Relaxed structures from a DFT study of interstitial O near the interface of Al2O3 on Al0.25Ga0.75N(0001)

They can include metastable forms and reference structures, such as a clean host or a free molecule. Learned potentials proposed many of the starting structures, and made any amorphous part.

A periodic cell (Al71Ga56H4N75O80), relaxed in HSE06:
286
Lattice="11.4785 0 0 -0.4415 11.47 0 -0.3357 -0.4538 23.5157" pbc="T T T"
N 3.496 0.887 0.012
N 5.583 3.181 0.031
N 2.533 4.002 0.115
N 10.951 4.795 0.11
N 7.847 5.497 0.067
N 0.803 10.093 0.061
N 0.361 1.685 0.202
N 8.729 2.4 0.152
N 4.716 6.295 0.196
N 6.927 8.595 0.184
N 3.953 9.33 0.247
N 6.545 0.163 0.309
N 1.739 7.087 0.274
N 10.045 7.845 0.326
N 9.122 10.922 0.326
Al 5.185 1.459 0.712
Ga 2.188 2.181 0.718
Ga 10.481 3.008 0.75
Ga 7.354 3.72 0.683
Ga 2.57 10.621 0.747
Ga 4.328 4.468 0.751
Ga 1.221 5.261 0.791
Ga 9.575 6.001 0.806
Ga 6.543 6.766 0.775
Al 3.491 7.575 0.84
Ga 10.961 11.343 0.807
Al 8.291 0.719 0.877
Ga 0.359 8.355 0.851
Ga 8.672 9.095 0.898
Al 5.67 9.837 0.854
N 5.189 1.395 2.652
N 2.163 2.171 2.698
N 10.52 2.971 2.706
N 7.403 3.728 2.682
N 4.329 4.497 2.705
N 1.235 5.313 2.742
N 6.53 6.801 2.73
N 3.402 7.56 2.726
N 5.666 9.889 2.739
N 2.555 10.661 2.705
N 8.252 0.681 2.754
N 9.617 6.014 2.762
N 0.396 8.314 2.792
N 8.732 9.093 2.815
N 10.955 11.377 2.753
Al 6.515 0.18 3.325
Al 3.466 0.92 3.299
Ga 8.736 2.476 3.348
Ga 5.642 3.196 3.308
Ga 2.56 3.998 3.306
Ga 4.76 6.287 3.343
Ga 3.874 9.363 3.337
Ga 0.368 1.703 3.351
Ga 10.953 4.747 3.38
Ga 7.836 5.504 3.353
Al 1.685 7.05 3.368
Ga 10.074 7.806 3.381
Ga 6.959 8.579 3.399
Ga 0.815 10.12 3.395
Ga 9.172 10.891 3.393
N 6.545 0.166 5.224
N 3.454 0.87 5.201
N 2.56 4.009 5.243
N 0.333 1.734 5.33
N 8.781 2.472 5.305
N 5.645 3.217 5.267
N 10.931 4.7 5.344
N 7.819 5.544 5.308
N 4.807 6.321 5.298
N 1.669 7.042 5.267
N 10.045 7.835 5.333
N 7 8.562 5.349
N 3.851 9.38 5.289
N 0.833 10.136 5.346
N 9.191 10.839 5.349
Ga 2.162 2.196 5.798
Ga 8.298 0.676 5.921
Ga 5.212 1.422 5.877
Ga 7.413 3.736 5.91
Ga 4.325 4.518 5.888
Ga 1.231 5.255 5.938
Ga 9.612 6.023 5.924
Al 6.54 6.807 5.904
Ga 3.437 7.578 5.908
Ga 0.355 8.332 5.937
Al 8.745 9.081 5.923
Ga 5.642 9.863 5.905
Al 2.567 10.627 5.907
Ga -0.075 -0.07 5.972
Al 10.494 2.956 5.959
N 2.574 2.257 7.683
N 5.264 1.427 7.827
N 4.302 4.555 7.828
N 6.55 6.815 7.793
N 8.754 9.077 7.821
N 2.578 10.579 7.813
N -0.074 -0.061 7.938
N 8.303 0.69 7.886
N 10.373 2.908 7.863
N 7.402 3.718 7.862
N 1.257 5.236 7.91
N 9.626 6.004 7.867
N 3.438 7.618 7.863
N 0.351 8.326 7.888
N 5.592 9.864 7.856
Ga 5.605 3.246 8.43
Ga 4.781 6.32 8.419
Ga 6.965 8.608 8.437
Ga 6.541 0.166 8.504
Ga 3.551 0.835 8.493
Al 8.661 2.46 8.466
Al 2.612 4.018 8.495
Ga 10.912 4.696 8.506
Ga 7.845 5.525 8.468
Ga 1.68 7.054 8.5
Ga 10.066 7.781 8.507
Al 3.865 9.357 8.464
Ga 9.172 10.839 8.505
O 1.455 2.524 8.558
Ga 0.815 10.1 8.552
Al -0.019 1.621 8.715
N 4.77 6.288 10.342
N 3.343 0.894 10.442
N 8.735 2.466 10.354
N 5.585 3.273 10.371
N 2.673 4.006 10.418
N 7.805 5.536 10.421
N 6.926 8.695 10.373
N 3.842 9.415 10.362
N 6.442 0.202 10.465
N 10.869 4.68 10.484
N 1.686 7.027 10.479
N 10.056 7.752 10.456
N 0.831 10.046 10.516
N 9.186 10.862 10.451
N 0.173 1.634 10.628
Ga 7.377 3.721 10.925
Ga 1.231 5.195 10.898
Ga 5.101 1.52 11.021
Ga 2.023 2.233 10.994
Al 4.383 4.572 11.004
Ga 6.499 6.868 10.966
Ga 3.487 7.597 10.973
Ga 8.731 9.088 11.007
Al 5.58 9.905 10.99
Ga 8.259 0.677 11.069
Al 10.392 2.943 11.11
Al 2.537 10.605 11.105
Ga -0.105 -0.218 11.243
Ga 9.534 6.004 11.177
Ga 0.334 8.249 11.151
H 8.312 0.691 12.607
O 1.133 4.985 12.729
O 6.595 7.353 12.729
O 5.32 9.909 12.73
O 4.73 2.015 12.84
O 7.319 3.371 12.757
O 4.74 4.766 12.769
O 3.87 7.484 12.777
O 9.063 8.951 12.829
O 10.365 3.006 12.916
O 2.581 10.793 12.899
O 1.862 2.421 12.968
O 8.996 6.111 13.016
O -0.255 10.694 13.022
O 0.231 7.866 13.054
Al 5.678 3.375 13.635
Al 8.15 7.644 13.565
Al 0.511 3.542 13.665
Al 5.316 8.3 13.698
Al 8.72 2.863 13.788
Al 3.991 6.047 13.802
Al 0.83 6.365 13.792
Al 4.152 10.742 13.835
Al 3.308 2.151 13.964
Al 10.566 9.172 13.966
Al 1.134 11.14 14.2
O 8.688 1.276 14.631
O -0.374 5.375 14.621
O 2.407 6.164 14.654
O 5.545 0.402 14.817
O 4.15 3.501 14.848
Al 9.329 5.712 14.807
O 6.964 8.565 14.76
O 5.1 6.788 14.919
O 4.236 9.312 14.868
O 3.103 0.675 14.985
O 9.591 7.61 14.997
O 0.441 0.796 15.069
O 6.707 2.91 15.082
O 9.02 3.966 15.081
O 0.752 9.639 15.138
O 9.476 10.193 15.127
Al 10.168 0.445 15.263
Al 7.045 1.078 15.44
O 0.837 3.351 15.401
O 7.518 5.859 15.541
Al 8.006 9.543 15.846
Al 6.507 7.244 16.012
Al 7.499 4.144 16.196
Al -0.123 4.742 16.334
Al 4.513 0.751 16.353
Al 2.356 6.341 16.425
O 7.268 11.009 16.411
Al 0.548 1.93 16.56
Al 4.35 3.847 16.589
Al 4.026 9.027 16.557
O 2.515 8.092 16.739
O 10.309 1.286 16.782
O 9.743 5.699 16.834
Al 0.99 9.102 16.784
O 0.746 6.129 16.892
Al 9.639 7.477 16.922
O 6.151 1.335 17.036
O 7.983 8.177 16.988
O 3.813 2.256 17.14
O 5.928 4.408 17.233
O 5.308 7.949 17.226
O 3.273 5.106 17.29
O 10.807 8.773 17.312
O 3.951 10.658 17.299
O -0.209 3.412 17.556
O 8.489 3.706 17.68
Al 7.162 0.288 17.933
O 1.503 1.327 18.003
Al 9.61 2.387 17.955
O 1.567 9.804 18.367
O 8.487 1.104 18.649
Al 9.08 5.247 18.567
Al 3.267 2.235 18.821
O 9.725 7.12 18.876
Al 5.065 7.586 18.948
Al 10.278 9.207 18.987
Al 1.519 -0.085 19.103
Al 5.887 4.547 19.055
O 5.899 10.706 19.089
O 2.105 3.591 19.219
Al 2.926 5.22 19.244
O 8.682 10.02 19.22
Al 4.081 10.57 19.212
O -0.634 10.921 19.191
Al 0.276 3.361 19.336
O 4.648 5.922 19.303
O 3.74 8.732 19.268
O 1.687 6.564 19.364
O 3.394 0.524 19.471
O 10.551 2.063 19.484
O 4.786 3.195 19.532
O 10.643 4.843 19.503
Al 1.945 8.366 19.53
Al 9.843 0.391 19.565
O 7.524 5.125 19.577
Al -0.182 6.573 19.695
Al 7.106 9.607 19.726
O 6.492 8.017 19.809
O 0.121 8.428 19.961
O 1.583 -0.347 21.02
O 6.713 2.002 21.22
O 0.543 3.525 21.218
O 3.044 5.038 21.172
O 3.982 10.531 21.187
O 9.285 0.526 21.291
O 2.048 8.589 21.348
O 3.402 2.201 21.424
Al 5.225 2.855 21.418
O 5.79 4.679 21.419
Al 3.181 0.374 21.545
O 8.929 3.767 21.474
Al 7.586 5.045 21.515
O 10.813 6.286 21.459
O 7.231 9.675 21.497
O 8.015 6.842 21.607
O 4.822 7.559 21.595
O 10.019 9.194 21.62
Al 0.473 9.518 21.627
Al 2.238 3.554 21.745
Al 10.588 4.464 21.707
Al 8.328 2.038 21.771
Al 4.467 5.813 21.845
Al 6.623 7.991 21.755
Al 3.671 8.923 21.897
Al 9.626 7.457 22.014
Al 8.745 10.393 22.022
H 0.017 1.208 22.698
H 6.243 -0.316 22.801
H 1.372 6.663 22.771

A periodic cell (Al71Ga56H4N75O80, charge -1, net moment 1 μB), relaxed in HSE06:
286
Lattice="11.4785 0 0 -0.4415 11.47 0 -0.3357 -0.4538 23.5157" pbc="T T T"
N 3.491 0.881 0.003
N 5.579 3.172 0.019
N 0.803 10.086 0.047
N 8.714 2.394 0.136
N 2.528 4.001 0.101
N 10.942 4.8 0.084
N 7.84 5.492 0.066
N 0.348 1.68 0.172
N 4.714 6.296 0.183
N 6.92 8.592 0.182
N 6.533 0.161 0.312
N 1.738 7.089 0.255
N 10.04 7.844 0.316
N 3.95 9.331 0.253
N 9.103 10.916 0.31
Al 5.173 1.456 0.717
Ga 2.177 2.177 0.693
Ga 10.466 3.014 0.719
Ga 7.348 3.715 0.685
Ga 4.33 4.468 0.732
Ga 1.21 5.266 0.766
Ga 9.571 6 0.803
Ga 6.537 6.763 0.778
Al 3.487 7.571 0.838
Ga 0.355 8.348 0.844
Ga 2.564 10.622 0.754
Ga 10.948 11.329 0.771
Al 8.281 0.717 0.876
Ga 8.666 9.09 0.895
Al 5.667 9.835 0.862
N 5.169 1.392 2.659
N 2.144 2.173 2.661
N 10.498 2.981 2.66
N 7.398 3.721 2.68
N 4.342 4.496 2.676
N 1.223 5.32 2.707
N 6.524 6.796 2.731
N 3.396 7.554 2.723
N 5.663 9.888 2.744
N 2.55 10.668 2.717
N 10.936 11.344 2.7
N 8.239 0.682 2.754
N 9.611 6.009 2.756
N 0.392 8.302 2.78
N 8.723 9.082 2.809
Ga 2.56 4.016 3.244
Al 6.5 0.181 3.339
Al 3.438 0.939 3.311
Ga 0.324 1.68 3.261
Ga 5.639 3.192 3.313
Ga 4.755 6.279 3.347
Ga 3.869 9.359 3.34
Ga 8.739 2.477 3.359
Ga 10.954 4.74 3.376
Ga 7.832 5.497 3.358
Al 1.677 7.04 3.374
Ga 10.069 7.799 3.383
Ga 6.954 8.573 3.408
Ga 0.801 10.11 3.38
Ga 9.159 10.882 3.385
N 2.573 4.017 5.149
N 6.51 0.177 5.239
N 3.363 0.991 5.24
N 0.287 1.688 5.174
N 8.801 2.477 5.315
N 5.655 3.207 5.269
N 10.941 4.695 5.334
N 7.816 5.533 5.31
N 4.8 6.303 5.302
N 1.663 7.025 5.272
N 10.037 7.825 5.332
N 3.868 9.361 5.282
N 0.787 10.108 5.317
N 9.165 10.831 5.335
N 6.995 8.55 5.357
Al 2.02 2.283 5.636
Ga 11.39 -0.068 5.933
Ga 8.289 0.684 5.921
Ga 5.163 1.435 5.906
Ga 7.423 3.721 5.927
Ga 4.307 4.487 5.868
Ga 9.614 6.009 5.924
Al 6.531 6.791 5.913
Ga 3.426 7.563 5.917
Ga 0.35 8.312 5.946
Al 8.742 9.078 5.932
Ga 5.642 9.86 5.918
Ga 2.547 10.649 5.934
Al 10.557 2.94 5.974
Ga 1.245 5.213 5.978
O 1.443 2.864 7.161
N 4.22 4.435 7.813
N 6.519 6.783 7.8
N 8.763 9.101 7.827
N -0.02 -0.012 7.891
N 8.306 0.695 7.88
N 5.209 1.399 7.857
N 10.439 2.908 7.893
N 7.408 3.688 7.88
N 9.606 6.014 7.865
N 3.438 7.587 7.87
N 0.35 8.34 7.896
N 5.599 9.852 7.867
N 2.603 10.544 7.879
N 1.237 5.285 7.964
Ga 4.735 6.239 8.412
Ga 6.973 8.595 8.438
Ga 6.552 0.16 8.511
Al 0.4 1.747 8.526
Al 8.729 2.445 8.482
Ga 5.596 3.209 8.454
Al 2.492 3.875 8.469
Ga 10.901 4.719 8.51
Ga 7.835 5.508 8.47
Ga 1.67 7.065 8.535
Ga 10.065 7.792 8.505
Al 3.885 9.313 8.489
Ga 9.236 10.9 8.488
Ga 0.815 10.119 8.556
Ga 3.574 0.748 8.659
N 2.246 2.01 8.818
N 4.779 6.259 10.335
N 8.753 2.465 10.367
N 5.596 3.255 10.398
N 7.811 5.531 10.423
N 6.947 8.683 10.374
N 3.871 9.367 10.387
N 9.234 10.869 10.433
N 6.502 0.178 10.476
N 2.652 4.05 10.46
N 10.862 4.699 10.493
N 1.683 7.039 10.516
N 10.064 7.756 10.457
N 0.858 10.053 10.526
N 3.486 0.789 10.648
N 0.244 1.671 10.576
Ga 2.108 2.203 10.942
Ga 7.396 3.715 10.929
Ga 1.222 5.203 10.928
Al 4.371 4.555 11.009
Ga 6.503 6.858 10.957
Ga 3.497 7.558 10.984
Ga 8.755 9.105 10.987
Al 5.603 9.889 11.001
Ga 8.314 0.668 11.064
Ga 5.192 1.493 11.1
Al 10.44 2.929 11.062
Ga -0.056 -0.161 11.2
Ga 9.537 6.008 11.176
Ga 0.335 8.267 11.158
Al 2.571 10.537 11.181
H 8.353 0.675 12.606
O 6.588 7.351 12.726
O 5.317 9.893 12.743
O 7.357 3.394 12.777
O 4.754 4.765 12.775
O 1.083 4.966 12.77
O 3.863 7.452 12.794
O 9.058 8.975 12.82
O 4.812 2.024 12.905
O 10.404 2.98 12.899
O 1.924 2.39 12.991
O 8.993 6.134 13.019
O -0.248 10.725 13.011
O 2.573 10.705 12.978
O 0.221 7.885 13.065
Al 0.571 3.446 13.626
Al 8.142 7.669 13.553
Al 5.718 3.412 13.652
Al 5.305 8.273 13.7
Al 8.775 2.879 13.775
Al 3.978 6.017 13.827
Al 0.812 6.372 13.802
Al 10.565 9.208 13.94
Al 4.161 10.712 13.866
Al 3.366 2.155 13.98
Al 1.142 11.146 14.198
O 8.697 1.301 14.635
O -0.399 5.516 14.709
O 2.388 6.16 14.679
O 5.563 0.372 14.837
Al 9.308 5.746 14.806
O 6.948 8.563 14.762
O 4.156 3.543 14.865
O 5.099 6.765 14.927
O 4.24 9.28 14.889
O 3.127 0.689 15.004
O 9.522 7.645 15.014
O 0.45 0.816 15.065
O 6.705 2.921 15.113
O 9.041 3.986 15.081
O 9.477 10.209 15.114
O 0.739 9.661 15.152
Al 10.174 0.456 15.255
Al 7.054 1.087 15.441
O 0.783 3.374 15.385
O 7.511 5.857 15.557
Al 8.012 9.537 15.831
Al 6.496 7.243 16.015
Al 7.511 4.148 16.208
Al -0.156 4.755 16.339
Al 4.522 0.745 16.36
O 7.286 11.012 16.405
Al 2.328 6.321 16.452
Al 0.54 1.944 16.554
Al 4.367 3.856 16.604
Al 4.008 9.009 16.573
O 10.312 1.279 16.784
O 2.487 8.08 16.751
Al 0.976 9.114 16.789
O 9.714 5.718 16.879
Al 9.605 7.491 16.933
O 6.156 1.327 17.044
O 0.753 6.065 17.007
O 7.955 8.197 17.01
O 3.825 2.26 17.145
O 5.291 7.931 17.233
O 5.938 4.414 17.258
O 3.289 5.111 17.309
O 10.798 8.767 17.317
O 3.948 10.65 17.302
O -0.223 3.409 17.558
O 8.492 3.699 17.69
Al 7.172 0.276 17.926
O 1.5 1.334 18
Al 9.613 2.381 17.957
O 1.567 9.81 18.366
O 8.489 1.1 18.65
Al 9.072 5.246 18.581
Al 3.266 2.236 18.819
O 9.721 7.149 18.91
Al 5.062 7.58 18.955
Al 10.27 9.19 19.001
Al 1.514 -0.082 19.098
Al 5.887 4.546 19.074
O 5.902 10.697 19.081
O 2.102 3.59 19.218
Al 2.925 5.218 19.246
O 8.68 10.021 19.225
Al 4.083 10.57 19.208
O -0.636 10.913 19.188
Al 0.274 3.359 19.331
O 4.647 5.92 19.329
O 3.742 8.735 19.261
O 1.702 6.57 19.396
O 3.394 0.524 19.466
O 10.554 2.056 19.486
O 4.779 3.195 19.538
O 10.635 4.842 19.514
Al 1.951 8.371 19.531
Al 9.844 0.384 19.562
O 7.524 5.127 19.587
Al -0.171 6.576 19.686
Al 7.104 9.594 19.716
O 6.494 8.004 19.807
O 0.135 8.434 19.964
O 1.581 -0.344 21.014
O 6.704 1.994 21.203
O 0.539 3.522 21.21
O 3.043 5.03 21.172
O 3.985 10.533 21.183
O 9.279 0.523 21.284
O 2.057 8.599 21.347
O 3.396 2.195 21.419
Al 5.219 2.847 21.421
O 5.789 4.673 21.417
Al 3.179 0.371 21.54
O 8.921 3.761 21.466
Al 7.583 5.042 21.525
O 10.819 6.292 21.452
O 7.218 9.671 21.488
O 8.011 6.839 21.61
O 4.819 7.564 21.591
O 10.011 9.194 21.606
Al 0.477 9.516 21.619
Al 2.232 3.55 21.736
Al 10.581 4.468 21.683
Al 8.317 2.032 21.759
Al 4.465 5.815 21.831
Al 6.62 7.989 21.756
Al 3.674 8.929 21.905
Al 9.625 7.456 22.005
Al 8.731 10.388 22.009
H 0.005 1.206 22.668
H 6.228 -0.316 22.805
H 1.377 6.674 22.752

A periodic cell (Al71Ga56H4N75O80, charge -1, net moment 1 μB), relaxed in HSE06:
286
Lattice="11.4785 0 0 -0.4415 11.47 0 -0.3357 -0.4538 23.5157" pbc="T T T"
N 5.569 3.179 0.018
N 0.793 10.076 0.036
N 8.704 2.391 0.13
N 2.522 3.996 0.105
N 10.943 4.801 0.092
N 7.836 5.491 0.066
N 0.342 1.677 0.168
N 4.706 6.284 0.199
N 6.916 8.585 0.181
N 3.948 9.319 0.242
N 6.533 0.151 0.293
N 1.732 7.077 0.274
N 10.035 7.843 0.315
N 9.1 10.911 0.302
Al 5.179 1.452 0.693
Ga 2.173 2.173 0.689
Ga 10.456 3.013 0.708
Ga 7.339 3.714 0.68
Ga 2.557 10.606 0.731
Ga 4.311 4.458 0.758
Ga 1.213 5.251 0.793
Ga 9.565 6 0.802
Ga 6.531 6.759 0.783
Al 3.482 7.567 0.844
Ga 0.349 8.344 0.848
Ga 10.943 11.322 0.765
Al 8.277 0.71 0.867
Ga 8.661 9.088 0.894
Al 5.661 9.829 0.856
N 5.189 1.393 2.62
N 10.479 2.988 2.645
N 8.238 0.676 2.743
N 2.139 2.158 2.658
N 7.383 3.726 2.675
N 4.303 4.482 2.717
N 1.231 5.295 2.747
N 6.511 6.792 2.735
N 3.391 7.549 2.728
N 5.653 9.886 2.738
N 2.54 10.643 2.68
N 10.93 11.341 2.693
N 9.602 6.012 2.754
N 0.386 8.298 2.787
N 8.715 9.083 2.808
Al 3.462 0.908 3.241
Ga 0.306 1.683 3.24
Al 6.499 0.178 3.328
Ga 8.72 2.472 3.339
Ga 5.629 3.187 3.311
Ga 2.537 3.967 3.325
Ga 3.858 9.358 3.345
Ga 10.939 4.741 3.368
Ga 7.824 5.498 3.357
Ga 4.742 6.274 3.358
Al 1.675 7.038 3.377
Ga 10.061 7.802 3.385
Ga 6.944 8.574 3.407
Ga 0.797 10.116 3.385
Ga 9.159 10.882 3.394
N 3.447 0.926 5.106
N 0.247 1.729 5.139
N 6.514 0.175 5.229
N 8.768 2.476 5.297
N 5.641 3.217 5.269
N 2.518 3.9 5.3
N 10.926 4.705 5.326
N 7.81 5.538 5.309
N 4.782 6.291 5.313
N 1.663 7.018 5.276
N 10.029 7.829 5.333
N 3.855 9.358 5.286
N 0.779 10.123 5.321
N 9.167 10.836 5.34
N 6.985 8.553 5.353
Al 2.046 2.091 5.616
Ga 8.281 0.673 5.919
Ga 5.159 1.431 5.874
Al 10.508 2.944 5.905
Ga 7.41 3.727 5.918
Ga 4.296 4.479 5.899
Ga 9.606 6.017 5.926
Al 6.526 6.795 5.909
Ga 3.425 7.573 5.926
Ga 0.342 8.325 5.939
Al 8.734 9.084 5.934
Ga 5.628 9.864 5.914
Ga -0.079 -0.04 5.987
Ga 1.227 5.226 5.958
Ga 2.537 10.677 5.955
O 1.75 1.322 7.123
N 5.126 1.45 7.832
N 10.545 2.88 7.823
N 4.299 4.527 7.842
N 6.552 6.803 7.796
N 8.741 9.075 7.83
N 8.267 0.701 7.878
N 7.447 3.687 7.871
N 1.269 5.263 7.934
N 9.636 5.99 7.868
N 3.442 7.615 7.882
N 0.343 8.317 7.888
N 5.585 9.87 7.864
N 2.583 10.573 7.909
N 11.342 -0.109 7.952
Al 8.783 2.434 8.446
Ga 5.624 3.228 8.45
Ga 4.789 6.317 8.427
Ga 6.961 8.614 8.441
Ga 6.48 0.199 8.495
Ga 3.366 0.938 8.546
Al 0.438 1.652 8.484
Ga 10.94 4.687 8.507
Ga 7.856 5.51 8.469
Ga 1.674 7.082 8.525
Ga 10.058 7.782 8.508
Al 3.867 9.363 8.501
Ga 9.161 10.865 8.52
Al 2.64 4.162 8.632
Ga 0.79 10.101 8.551
N 2.144 2.448 8.788
N 8.783 2.467 10.333
N 4.799 6.293 10.35
N 5.612 3.271 10.392
N 7.82 5.533 10.422
N 6.941 8.696 10.379
N 3.865 9.389 10.396
N 6.472 0.2 10.46
N 10.885 4.683 10.485
N 1.685 7.046 10.508
N 10.062 7.752 10.462
N 0.845 10.044 10.526
N 9.196 10.867 10.467
N 3.425 0.835 10.565
N 0.263 1.633 10.556
N 2.704 4.127 10.558
Ga 2.099 2.23 10.927
Ga 7.421 3.706 10.917
Al 10.466 2.903 11.046
Ga 1.214 5.23 10.969
Ga 6.525 6.874 10.967
Ga 3.5 7.583 10.992
Ga 8.746 9.1 11.004
Al 5.597 9.906 10.998
Ga 8.285 0.684 11.054
Ga 5.141 1.503 11.05
Al 4.438 4.593 11.052
Al 2.559 10.58 11.143
Ga -0.07 -0.177 11.199
Ga 9.546 6 11.175
Ga 0.334 8.271 11.161
H 8.298 0.745 12.595
O 6.602 7.356 12.736
O 5.33 9.901 12.742
O 7.37 3.386 12.764
O 4.806 4.787 12.806
O 1.062 4.973 12.791
O 3.869 7.457 12.8
O 9.066 8.97 12.832
O 4.8 2.031 12.874
O 10.413 2.965 12.886
O 2.58 10.74 12.948
O 1.92 2.402 12.984
O 9.004 6.13 13.018
O -0.249 10.723 13.014
O 0.227 7.884 13.071
Al 0.567 3.44 13.632
Al 5.731 3.396 13.645
Al 8.154 7.665 13.566
Al 5.316 8.287 13.703
Al 8.782 2.866 13.766
Al 3.992 6.031 13.839
Al 0.812 6.379 13.823
Al 4.162 10.723 13.85
Al 10.573 9.211 13.943
Al 3.366 2.152 13.964
Al 1.148 11.151 14.19
O 8.706 1.292 14.635
O -0.399 5.522 14.726
O 2.396 6.16 14.684
O 5.563 0.382 14.825
Al 9.309 5.738 14.807
O 6.954 8.568 14.768
O 4.162 3.526 14.859
O 5.103 6.784 14.939
O 4.237 9.294 14.88
O 3.127 0.687 14.994
O 9.521 7.639 15.02
O 0.455 0.819 15.062
O 6.716 2.913 15.103
O 9.044 3.979 15.072
O 9.486 10.205 15.124
O 0.75 9.664 15.15
Al 10.182 0.452 15.256
Al 7.059 1.081 15.437
O 0.781 3.375 15.39
O 7.513 5.854 15.556
Al 8.019 9.537 15.837
Al 6.504 7.248 16.021
Al 7.513 4.141 16.202
Al -0.155 4.755 16.348
Al 4.522 0.744 16.352
O 7.286 11.009 16.405
Al 2.332 6.319 16.458
Al 0.543 1.943 16.556
Al 4.365 3.846 16.598
Al 4.011 9.011 16.564
O 2.491 8.079 16.749
O 10.318 1.273 16.787
Al 0.98 9.115 16.788
O 9.713 5.712 16.886
Al 9.609 7.485 16.937
O 6.156 1.326 17.037
O 0.756 6.066 17.013
O 7.959 8.194 17.014
O 3.822 2.254 17.144
O 5.939 4.404 17.249
O 5.296 7.94 17.235
O 3.288 5.101 17.305
O 10.802 8.763 17.316
O 3.948 10.65 17.298
O -0.223 3.405 17.562
O 8.491 3.692 17.686
Al 7.169 0.275 17.924
O 1.502 1.331 18.002
Al 9.614 2.376 17.956
O 1.57 9.808 18.366
O 8.487 1.097 18.647
Al 9.069 5.238 18.582
Al 3.259 2.231 18.816
O 9.722 7.149 18.911
Al 5.06 7.577 18.952
Al 10.267 9.183 19.001
Al 1.512 -0.087 19.099
Al 5.883 4.543 19.065
O 5.9 10.695 19.078
O 2.098 3.587 19.22
Al 2.927 5.211 19.248
O 8.676 10.018 19.221
Al 4.08 10.567 19.205
O -0.639 10.908 19.185
Al 0.27 3.356 19.336
O 4.647 5.916 19.316
O 3.742 8.731 19.265
O 1.705 6.564 19.397
O 3.393 0.521 19.467
O 10.552 2.051 19.487
O 4.772 3.196 19.535
O 10.632 4.84 19.516
Al 1.952 8.366 19.53
Al 9.841 0.379 19.559
O 7.521 5.119 19.584
Al -0.17 6.572 19.686
Al 7.1 9.589 19.713
O 6.491 7.998 19.806
O 0.136 8.43 19.961
O 1.578 -0.35 21.01
O 6.697 1.999 21.201
O 0.536 3.521 21.214
O 3.045 5.025 21.175
O 3.984 10.527 21.18
O 9.271 0.519 21.28
O 2.055 8.593 21.345
O 3.391 2.193 21.418
Al 5.211 2.852 21.418
O 5.786 4.675 21.419
Al 3.177 0.366 21.534
O 8.921 3.76 21.47
Al 7.58 5.038 21.524
O 10.82 6.291 21.454
O 7.213 9.665 21.484
O 8.011 6.834 21.607
O 4.818 7.55 21.591
O 10.005 9.188 21.595
Al 0.473 9.508 21.612
Al 2.23 3.548 21.74
Al 10.582 4.469 21.691
Al 8.311 2.03 21.755
Al 4.462 5.806 21.849
Al 6.617 7.981 21.754
Al 3.674 8.92 21.896
Al 9.622 7.453 22.003
Al 8.726 10.383 22.003
H 0.001 1.202 22.664
H 6.235 -0.338 22.786
H 1.364 6.649 22.771
N 3.151 0.422 23.512
